DFT results

BiInAg (space group F-43m) by HSE06 (remark: doubtful: it includes the strain energy of another functional's geometry) -> formation enthalpy 0.05 eV/atom
SnScO2 (space group R-3m) by LDA (remark: doubtful: it includes the strain energy of another functional's geometry) -> formation enthalpy -2.79 eV/atom
NiRbCsCl5 (space group Imm2) by r2SCAN -> formation enthalpy -1.54 eV/atom
TaYSr2O6 (space group I4/m) by MACE-MPA-0 (machine-learned potential) -> formation enthalpy -3.32 eV/atom
Ga3InSr2O8 (space group R-3m) by MACE-MPA-0 (machine-learned potential) -> formation enthalpy -2.15 eV/atom
Hf3Ir2PdZnIn2 (space group Amm2) by r2SCAN -> formation enthalpy -0.74 eV/atom
Al3AuY3Si2 (space group P-62m) by r2SCAN -> formation enthalpy -0.76 eV/atom
Ga2InAl5Sb4As4 (space group P1) by r2SCAN -> formation enthalpy -0.19 eV/atom
Y2O2Cl5 (space group Cmmm) by HSE06 (remark: doubtful: it includes the strain energy of another functional's geometry) -> formation enthalpy -1.45 eV/atom
SnYBa2O6 (space group Fm-3m) by OFR2 -> formation enthalpy -2.64 eV/atom
Ni5Co3 (space group Cmmm) by LDA (remark: doubtful: it includes the strain energy of another functional's geometry) -> formation enthalpy 0.04 eV/atom
Sr4CuAg3Zn2 (space group Cm) by BEEF-vdW -> formation enthalpy -0.25 eV/atom
Co4ZrP2 (space group P4_2/mnm) by PET-OMat-S (machine-learned potential) -> formation enthalpy -0.77 eV/atom
AlInTi2 (space group P4/mmm) by MACE-MPA-0 (machine-learned potential) -> formation enthalpy -0.29 eV/atom
YbGa2Al2 (space group I4/mmm) by TM -> formation enthalpy -0.43 eV/atom
CoFe4Mn (space group P3m1) by r2SCAN -> formation enthalpy 0.58 eV/atom
CrMo2Nb3C5N (space group Cm) by r2SCAN (remark: not the ground state; doubtful: it includes the strain energy of another functional's geometry) -> formation enthalpy -0.21 eV/atom
BaMg2AuSi (space group I4mm) by WC (remark: doubtful: it includes the strain energy of another functional's geometry) -> formation enthalpy -0.51 eV/atom
NbPtSi (space group Pnma) by LDA (remark: doubtful: it includes the strain energy of another functional's geometry) -> formation enthalpy -0.85 eV/atom
YbPdPt4 (space group Cmmm) by LAK (remark: doubtful: it includes the strain energy of another functional's geometry) -> formation enthalpy -0.61 eV/atom
PtIr5Mo2 (space group Amm2) by OFR2 -> formation enthalpy -0.30 eV/atom
Al4PtPd11 (space group Amm2) by r2SCAN (remark: doubtful: it includes the strain energy of another functional's geometry) -> formation enthalpy -0.65 eV/atom
CuY2Ca (space group P4/mmm) by r²SCAN+SOC (remark: doubtful: it includes the strain energy of another functional's geometry) -> formation enthalpy -0.06 eV/atom
ScKSe2 (space group R-3m) by LDA (remark: doubtful: it includes the strain energy of another functional's geometry) -> formation enthalpy -1.65 eV/atom
Al4Ga3InSbAs7 (space group P1) by PBEsol -> formation enthalpy -0.30 eV/atom
Al4In4N2As3P3 (space group Cm) by AM05 (remark: doubtful: it includes the strain energy of another functional's geometry) -> formation enthalpy -0.27 eV/atom
InAgKCl6 (space group C2) by PET-OMAD-S (machine-learned potential) -> formation enthalpy -1.08 eV/atom
GaCo6Fe5 (space group Immm) by SevenNet-l3i5 (machine-learned potential) -> formation enthalpy -0.13 eV/atom
ZnAg2SiO4 (space group I-4) by MACE-MPA-0+D3(BJ) (machine-learned potential) -> formation enthalpy -1.56 eV/atom
Mo2V (space group C2/m) by PET-MAD-S 1.6 (machine-learned potential) -> formation enthalpy -0.14 eV/atom
Ga2RuMg (space group P2_1/c) by PBEsol -> formation enthalpy -0.34 eV/atom
TaGaBa4O8 (space group Cmmm) by r²SCAN+D3(BJ)-ATM -> formation enthalpy -3.03 eV/atom